First-principles data

crystal; case; theory; remark; initial-state indium 1s core-electron binding energy minus its mean value in the film without defects [eV]; defect-induced initial-state shift in the In 1s binding energy of the same atom [eV]
low-density amorphous structure of InGaZnO4 at 5.24 grams per cubic centimetre; "In atom (bonded to 5 O; 3.47 Å from the defect) at interstitial H (charge -1; as a hydroxyl; nearest metals Zn at 2.7 Å, In at 2.7 Å, Ga at 3.0 Å, Ga at 3.1 Å and In at 3.2 Å)"; r2SCAN; "not checked against measurements; a learned potential made the glass; metals trap two of the electrons, and in HSE06 such forms are almost never as stable as charge +1; includes a lasting rearrangement of the glass; without the cell's charged background, about 0.2 eV higher per unit of positive charge; with the core hole its sign may differ"; 0.18; 0.31